| Crystal | Space group | Case | Functional | Remark | Result |
|---|---|---|---|---|---|
| hexagonal Ru | P63/mmc, no. 194 | pair of substitutional nickel (replacing ruthenium) and interstitial oxygen atoms, separated by 2.83 Å, 3 host atoms adjacent to both, 4 Ru around O, 96-site supercell | r2SCAN meta-GGA | not checked against measurements; may not be converged with the k-mesh | binding energy of the complex (positive if association is favoured) -0.002 eV |
| Mo | Im-3m | Ru-C pair (Ru on Mo's site and interstitial C), 108-site supercell | PBEsol on rescaled r2SCAN geometries | not checked against measurements | binding energy of the lowest-energy configuration found (positive = attractive) 0.477 eV |
| Cd single atom + V_Se(top) in free-standing 1H-MoSe2 monolayer | - | - | RPBE on r2SCAN+rVV10 geometries | the same calculation in r2SCAN+rVV10 missed its lab check | E_sheet + E_free atom − E_sheet+atom at the most stable site -0.28 eV; E_TS (through-sheet penetration, free atom = 0) 5.08 eV; most favourable site energy, adatom on the perfect sheet taken as zero 0.12 eV; transition-state energy for passing through the sheet, relative to an adatom on the pristine sheet 4.92 eV |
| cubic W | Im-3m, no. 229 | pair of substitutional aluminum (replacing tungsten) and interstitial oxygen atoms, separated by 4.28 Å, 1 host atom adjacent to both, 4 W around O, 108-site supercell | PBEsol on rescaled r2SCAN geometries | not checked against measurements; the interaction reaches far, so further shells and periodic images may matter | binding energy of the complex (positive if association is favoured) -0.011 eV |
| one Au atom on free-standing pristine monolayer 1T-HfSe2 | - | - | HSE06+rVV10 on r2SCAN+rVV10 geometries | the same calculation in r2SCAN+rVV10 missed its lab check; may not be converged | E_sheet + E_free atom − E_sheet+atom at the most stable site 1.43 eV |
| lone Y atom on a free-standing 1H-MoS2 sheet, one layer thick, with Re substituting for one Mo | - | - | r2SCAN+rVV10 | this method missed its lab check; a lower state that displaces an atom of the sheet isn't counted | E_sheet + E_free atom − E_sheet+atom at the most stable site 3.26 eV; energy relative to bulk Y at its deepest site 1.08 eV; most favourable site energy, adatom on the perfect sheet taken as zero -0.62 eV |
| one H atom on free-standing graphene with a divacancy rebuilt as three pentagons and three heptagons | - | - | RPBE-D3(0) on r2SCAN+rVV10 geometries | barely checked against measurements | BE at the most stable site (vs. gas-phase atom, positive if bound) 2.49 eV; E_ads(½ H2) at the deepest site -0.21 eV; energy of the most stable site referenced to the pristine-sheet adatom -1.66 eV |
| one boron atom on free-standing monolayer hexagonal BN with a six-atom pore (one missing hexagon) | - | - | rev-vdW-DF2 on r2SCAN+rVV10 geometries | barely checked against measurements | BE at the most stable site (vs. gas-phase atom, positive if bound) 6.70 eV; energy of the most stable site referenced to the pristine-sheet adatom -6.04 eV |